With DFT (PBEsol), we obtain for Fe3Ni2 [C2/m] (-1.2% biaxial strain in the (100) plane) a distance from nickel to the furthest atom in its first coordination sphere of 2.892 angstrom and an ε_zz (z normal to the (100) plane) of 1.636 %.